First-principles data

Within LDA, RbICl₂ (rubidium dichloroiodide) (space group R3̄m) is found to have a C13 of 12.98 GPa, a C33 of 27.06 GPa, a C44 of 9.89 GPa, a VRH Poisson's ratio of 0.317, an aggregate compressional wave velocity VP of 2.727 km s⁻¹ and a transverse elastic wave velocity in the polycrystal of 1.413 km s⁻¹.
Within PBEsol, Ag₃Rb₂FrSb₂ (space group R3̄m) is found to have a C13 of 14.10 GPa, a C33 of 34.15 GPa, a C44 of 13.02 GPa, a VRH Poisson's ratio of 0.281, an aggregate compressional wave velocity VP of 2.378 km s⁻¹ and a transverse elastic wave velocity in the polycrystal of 1.313 km s⁻¹.